First-principles data

## C3 I2 Sr3 (#63)
r2SCAN+rVV10 results
formation energy from the elements: -0.8 eV per atom

## Ba3Zn3Bi4 (Pnma)
r2SCAN meta-GGA results
ρ: 7.24 g/cc
energy above the convex hull of competing phases: 17 meV per atom
E_coh: 2.67 eV per atom
density of states at the Fermi level: 0.04 per eV per atom

## HfSnWSe6 (P-1)
r2SCAN+rVV10 results
ρ: 7.22 g/cc
energy above the convex hull of competing phases: 53 meV per atom
E_coh: 4.68 eV per atom

## O24 Re5 V5 (#5)
HSE06 hybrid DFT results
mean atomic volume: 16 Å³/atom

## Ni4 Sr3 Ta3 (#57)
r2SCAN meta-GGA results
ρ: 6.91 g/cc
energy above the convex hull of competing phases: 88 meV per atom
E_coh: 4.91 eV per atom
density of states at the Fermi level: 0.88 per eV per atom

## Ba5 Fe4 K1 Mg1 O19 Rb1 W2(01-11) slab (#156)
r2SCAN meta-GGA results
remark: may be polar
surface energy γ: 0.9 J/m²

## Rh2CCl2 (P-3m1)
r2SCAN meta-GGA results
formation energy from the elements: -0.1 eV per atom

## ZrTiVO6 (Pna21)
r2SCAN+U results
remark: the magnetic order is undecided
magnetic moment per atom: 0.1 μ_B/atom